Simulation summary

r2SCAN meta-GGA predicts that the cobalt aluminum silicide Co2Al2Si in P-4c2, tetragonal has a heat of formation of -0.30 eV atom⁻¹.
r2SCAN meta-GGA gives the neodymium gallium oxide Nd3GaO6 in Cmc21, orthorhombic a heat of formation of -3.29 eV atom⁻¹.
r2SCAN meta-GGA gives Ba4PbBi3O12 in P4/m a heat of formation of -1.97 eV atom⁻¹.
r2SCAN meta-GGA predicts that Mg3Pb intermetallic in Pm-3m, cubic has a calculated VBM–CBM gap of 0.00 eV.
DFT (PBE) predicts that Ag2MnTeO6 in R-3, rhombohedral has a maximum atomic magnetic moment μ_max of 2.59 μ_B, a magnetisation μ0M of 0.30 T and an energetic preference for ferromagnetism over the lowest-lying alternative ordering of 6 meV per magnetic atom.
r2SCAN meta-GGA gives CuPtF6 in I4/m a net magnetization of 0.12 μB per atom.
r2SCAN meta-GGA predicts that CaIrSb in Pnma has a bulk modulus B0 of 106 GPa.
r2SCAN meta-GGA predicts that Ti2MoPb in P42/mmc has a maximum atomic magnetic moment μ_max of 0.66 μ_B, a magnetisation μ0M of 0.29 T, a spin polarization ratio at the Fermi energy (absolute value) of 31 % and an energetic preference for ferromagnetism over the lowest-lying alternative ordering of 10 meV per magnetic atom.
r2SCAN meta-GGA predicts that CdNi3O4 in Pm-3n has a mass per unit volume of 7.33 g cm⁻³, a formation energy with respect to competing phases of 145 meV atom⁻¹ and an E_coh per atom of 4.34 eV atom⁻¹.
HSE06 hybrid DFT gives the barium cadmium arsenide Ba2CdAs2 in Ibam, orthorhombic a calculated VBM–CBM gap of 1.26 eV.
HSE06+D3 gives CdI2-type platinum(IV) oxide a volume of 11.3 Å^3/atom.
DFT (PBE) gives Ti4Fe3 intermetallic in P6/mmm, hexagonal a net magnetization of 0.00 μB per atom.